Simulation summary

Formula & Case & Method & Remark & Harmonic vibrational frequency (intensity-weighted average) [cm⁻¹] \\
\hline
hydroxylated (101) face of α-cristobalite SiO$_2$ with 4.9 OH nm⁻² present as single silanols & band of the bend of OH bonded to Si (mixed with the Si-O stretch of OH bonded to Si; motion of the slab's own bonds; the lower in wavenumber of 2 such; 2 modes per cell) at the reacting site before the step O-HfCl3* + Me2NNH2 → O-HfCl2(NHNMe2)* + HCl (earlier: HfCl4 binds at O-H and loses Cl as HCl), 1.6 nm² cell & PBEsol & such values missed their lab check in r2SCAN+rVV10; less sure, as it couples to atoms that were held & 843 \\